DFT results

Calculations on LiBa2GaS4 [P21/m] with r²SCAN+rVV10 yield a rms displacement along one axis at 0 K (Li) of 0.091 Å, a rms displacement along one axis at 0 K (Ba) of 0.042 Å, a rms displacement along one axis at 0 K (Ga) of 0.043 Å and a rms displacement along one axis at 0 K (S) of 0.058 Å. Calculations on GdVO4 [I41/amd] with r2SCAN meta-GGA yield a rms displacement along one axis at 0 K (Gd) of 0.031 Å, a rms displacement along one axis at 0 K (V) of 0.037 Å and a rms displacement along one axis at 0 K (O) of 0.061 Å. Calculations on Li2In2SiS6 [No. 9] with r2SCAN meta-GGA yield a rms displacement along one axis at 0 K (Li) of 0.103 Å, a rms displacement along one axis at 0 K (In) of 0.043 Å, a rms displacement along one axis at 0 K (Si) of 0.049 Å and a rms displacement along one axis at 0 K (S) of 0.057 Å. Calculations on orthorhombic SmTiO3 with r²SCAN+U yield a rms displacement along one axis at 0 K (Sm) of 0.032 Å, a rms displacement along one axis at 0 K (Ti) of 0.037 Å and a rms displacement along one axis at 0 K (O) of 0.056 Å. Calculations on BaZnOTe [No. 186] with r²SCAN+rVV10 yield a rms displacement along one axis at 0 K (Ba) of 0.039 Å, a rms displacement along one axis at 0 K (Zn) of 0.048 Å, a rms displacement along one axis at 0 K (O) of 0.062 Å and a rms displacement along one axis at 0 K (Te) of 0.039 Å. Calculations on Ta3AlC2 MAX phase with r2SCAN meta-GGA yield a rms displacement along one axis at 0 K (Ta) of 0.025 Å, a rms displacement along one axis at 0 K (Al) of 0.051 Å and a rms displacement along one axis at 0 K (C) of 0.048 Å. Calculations on NiFeSe4 [No. 14] with r2SCAN meta-GGA yield a rms displacement along one axis at 0 K (Ni) of 0.043 Å, a rms displacement along one axis at 0 K (Fe) of 0.037 Å and a rms displacement along one axis at 0 K (Se) of 0.037 Å. Calculations on Ca2BiH [P4/nmm] with r2SCAN meta-GGA yield a rms displacement along one axis at 0 K (Ca) of 0.055 Å, a rms displacement along one axis at 0 K (Bi) of 0.035 Å and a rms displacement along one axis at 0 K (H) of 0.148 Å. Calculations on MgAlB14 [No. 74] with r2SCAN meta-GGA yield a rms displacement along one axis at 0 K (Mg) of 0.067 Å, a rms displacement along one axis at 0 K (Al) of 0.048 Å and a rms displacement along one axis at 0 K (B) of 0.051 Å. Calculations on Mg3FeO4 [No. 11] with r²SCAN+U yield a rms displacement along one axis at 0 K (Mg) of 0.047 Å, a rms displacement along one axis at 0 K (Fe) of 0.041 Å and a rms displacement along one axis at 0 K (O) of 0.052 Å. With r2SCAN meta-GGA, we obtain for YMoB4 [No. 55] a rms displacement along one axis at 0 K (Y) of 0.032 Å, a rms displacement along one axis at 0 K (Mo) of 0.028 Å and a rms displacement along one axis at 0 K (B) of 0.053 Å. Calculations on Mg2PdO4 [Imma] with r2SCAN meta-GGA yield a rms displacement along one axis at 0 K (Mg) of 0.049 Å, a rms displacement along one axis at 0 K (Pd) of 0.029 Å and a rms displacement along one axis at 0 K (O) of 0.051 Å. With r²SCAN+rVV10, we obtain for 2H-MoSe2 [No. 194] a rms displacement along one axis at 0 K (Mo) of 0.032 Å and a rms displacement along one axis at 0 K (Se) of 0.037 Å. With r2SCAN meta-GGA, we obtain for LiUN2 [No. 141] a rms displacement along one axis at 0 K (Li) of 0.091 Å, a rms displacement along one axis at 0 K (U) of 0.025 Å and a rms displacement along one axis at 0 K (N) of 0.060 Å. Calculations on BaCd2Ge2 [No. 139] with r2SCAN meta-GGA yield a rms displacement along one axis at 0 K (Ba) of 0.041 Å, a rms displacement along one axis at 0 K (Cd) of 0.045 Å and a rms displacement along one axis at 0 K (Ge) of 0.046 Å. Calculations on Zr6N [No. 162] with r2SCAN meta-GGA yield a rms displacement along one axis at 0 K (Zr) of 0.037 Å and a rms displacement along one axis at 0 K (N) of 0.054 Å. Calculations on Lu3CuO6 [No. 2] with r2SCAN meta-GGA yield a rms displacement along one axis at 0 K (Lu) of 0.030 Å, a rms displacement along one axis at 0 K (Cu) of 0.035 Å and a rms displacement along one axis at 0 K (O) of 0.053 Å. With r2SCAN meta-GGA, we obtain for Ho3GaO6 [No. 36] a rms displacement along one axis at 0 K (Ho) of 0.029 Å, a rms displacement along one axis at 0 K (Ga) of 0.036 Å and a rms displacement along one axis at 0 K (O) of 0.053 Å. With r2SCAN meta-GGA, we obtain for Cu6GeMoS8 [No. 186] a rms displacement along one axis at 0 K (Cu) of 0.050 Å, a rms displacement along one axis at 0 K (Ge) of 0.040 Å, a rms displacement along one axis at 0 K (Mo) of 0.035 Å and a rms displacement along one axis at 0 K (S) of 0.049 Å. Calculations on Sr2InHfO6 [P21/c] with r2SCAN meta-GGA yield a rms displacement along one axis at 0 K (Sr) of 0.043 Å, a rms displacement along one axis at 0 K (In) of 0.032 Å, a rms displacement along one axis at 0 K (Hf) of 0.030 Å and a rms displacement along one axis at 0 K (O) of 0.063 Å. Calculations on AgHg2PO4 [No. 55] with r2SCAN meta-GGA yield a rms displacement along one axis at 0 K (Ag) of 0.047 Å, a rms displacement along one axis at 0 K (Hg) of 0.039 Å, a rms displacement along one axis at 0 K (P) of 0.042 Å and a rms displacement along one axis at 0 K (O) of 0.062 Å. With r2SCAN meta-GGA, we obtain for SrCa2N2 [No. 164] a rms displacement along one axis at 0 K (Sr) of 0.049 Å, a rms displacement along one axis at 0 K (Ca) of 0.050 Å and a rms displacement along one axis at 0 K (N) of 0.066 Å. With r²SCAN+rVV10, we obtain for CH4LiN3 [P21/c] a rms displacement along one axis at 0 K (Li) of 0.084 Å, a rms displacement along one axis at 0 K (C) of 0.057 Å, a rms displacement along one axis at 0 K (N) of 0.068 Å and a rms displacement along one axis at 0 K (H) of 0.133 Å. Calculations on TiNi2Cu [Pmmn] with r2SCAN meta-GGA yield a rms displacement along one axis at 0 K (Ti) of 0.042 Å, a rms displacement along one axis at 0 K (Ni) of 0.041 Å and a rms displacement along one axis at 0 K (Cu) of 0.040 Å.